formula	space group	method	calculated energy gap [eV]
BaClBr	R-3m	TASK	7.36